o-HfO2 (Pca21), H_i–H_i complex, charge -2, C1 symmetry, local vibrational mode: the 2nd highest of 6 by r²SCAN → modal KE fraction on the defect H with the larger d_min(H–Hf) 0.95, modal KE fraction on the defect H with the smaller d_min(H–Hf) 0.04